Simulation summary

r²SCAN+rVV10 predicts that glassy Si₀.₅₅P₀.₂₃Al₀.₂₂Ox (remark: a learned potential made the glass) has a site-averaged Al Born charge of 2.70 e, a site-averaged O Born charge of -1.57 e, a site-averaged P Born charge of 3.47 e and a site-averaged Si Born charge of 3.19 e.